{"formula": "amorphous SiO₂ with surface trimethylsilyloxy (2.1 nm⁻²) and OH (2.1 nm⁻²) species", "case": "band of the Si-O stretch of OH bonded to Si (mixed with the bend of OH bonded to Si; motion of the slab's own bonds; one mode per cell), computational cell 1.5 nm² in area", "xc": "GGA-PBEsol", "remark": "such values missed their lab check in r2SCAN+rVV10; one small patch, and a learned potential made the glass", "harmonic wavenumber [cm-1]": 901}
{"formula": "otherwise hydrogen-terminated Si(110) surface", "case": "band of the bend of SiH bonded to three Si (4 modes per cell) at the reacting site before the step SiH2Cl2(g) → SiH2Cl* + Cl* (at two bonded surface atoms (bare Si and bare Si)), computational cell 1.3 nm² in area", "xc": "GGA-PBEsol", "harmonic wavenumber (intensity-weighted mean) [cm-1]": 592}